First-principles data

We ran rev-vdW-DF2 on C₂Cl₄N₃P (space group Cmcm, no. 63) (biaxial ε_∥ = +1%, (001) plane) (remark: doubtful) and found that its effective mass of electrons is 5.00 m_e.
When SbSe₂ (space group C2/m, no. 12) (biaxial ε_∥ = +1%, (001) plane) is calculated with r2SCAN+D3(BJ) (remark: doubtful), the effective mass of electrons is 0.24 m_e.
When C₂H₈ClN₅O (space group P-1, no. 2) (under uniaxial strain of -3% in the [001] direction) is calculated with r2SCAN+D4 (remark: doubtful), the effective mass of electrons is 4.49 m_e.
We ran HSE06 hybrid DFT on GaB₄As₃PSb (space group P1, no. 1) (pressurized to 6 GPa) (remark: doubtful) and found that its effective mass of electrons is 0.29 m_e.
When H₄CuO₂Cl₂ (space group Pmna, no. 53) (pressurized to 2.5 GPa) is calculated with TASK (remark: doubtful), the effective mass of electrons is 2.82 m_e.
We ran N12 on BaCF (space group C2/m) (+1.5% shear strain between [100] and [010]) (remark: doubtful) and found that its effective mass of electrons is 0.96 m_e.
We ran mTASK on Ag₂SnCl₆ (space group R-3, no. 148) (under biaxial strain of -3% in the (0001) plane, other dimensions fixed) and found that its effective mass of electrons is 1.06 m_e.
When LaLuAl2O6 (space group P4/mmm) (at 6 GPa) is calculated with TPSS, the effective mass of electrons is 0.47 m_e.
We ran vdW-DF-C09 on cubic perovskite SrTiO₃ (shear strain of +4.5% between the [001] and [110] directions) and found that its effective mass of electrons is 0.53 m_e. In the lab, SrTiO3 (Pm-3m) shows an electron mass of 1.3 m_e (density-of-states, degenerate n-type, Schottky barrier tunnelling).
We ran TASK on Al₇P₆Sb (space group Cm, no. 8) (pressurized to 2 GPa) (remark: doubtful) and found that its effective mass of electrons is 0.31 m_e.
We ran rev-vdW-DF2 on S (space group C222₁, no. 20) and found that its effective mass of electrons is 0.66 m_e.
When GaNbO₄ (space group C2/m, no. 12) is calculated with DFT (PBEsol), the effective mass of electrons is 1.73 m_e.
We ran r2SCAN+D3(BJ) on Nb₂O₅ (space group P-1, no. 2) (pressurized to 8 GPa) and found that its effective mass of electrons is 1.41 m_e. When Nb2O5 (α) is measured, the electron mass is 4 m_e (oxygen-deficient, n-type, Seebeck effect).
When Ge₃STe₂ (space group Cm, no. 8) is calculated with r2SCAN+rVV10, the effective mass of electrons is 0.20 m_e.
We ran DFT (PBEsol) on Hf2RuPdP2 (space group P-4m2) and found that its effective mass of electrons is 0.50 m_e.
When C4H8N2O4 (space group C2/m) is calculated with OFR2 (remark: doubtful), the effective mass of electrons is 1.84 m_e.
When Al₂B₄As₃PSb₂ (space group Cm, no. 8) (under uniaxial strain of +3% in the [010] direction) is calculated with r2SCAN meta-GGA, the effective mass of electrons is 0.16 m_e.
When GeCl₂F₃I (space group Cmce, no. 64) (pressurized to 0.5 GPa) is calculated with r2SCAN+D3(BJ) (remark: doubtful), the effective mass of electrons is 1.02 m_e.
We ran optPBE-vdW on BeZnTe₂ (space group Pm, no. 6) (remark: doubtful) and found that its effective mass of electrons is 0.41 m_e.
When Li2CdGeSe3Te (space group Cm) is calculated with SOGGA, the effective mass of electrons is 0.15 m_e.
When Mg₂SnSi₂O₈ (space group C2/m, no. 12) is calculated with HSE06 hybrid DFT, the effective mass of electrons is 0.40 m_e.
We ran HSE06 hybrid DFT on AgAuIn₂S₄ (space group P222₁, no. 17) and found that its effective mass of electrons is 0.11 m_e.
We ran r2SCAN+rVV10 on ordered Sc₀.₆Ga₀.₄N (space group I-4m2, no. 119) and found that its effective mass of electrons is 0.83 m_e.
When MgSnO₃ (space group Cmcm, no. 63) is calculated with r2SCAN meta-GGA, the effective mass of electrons is 0.27 m_e.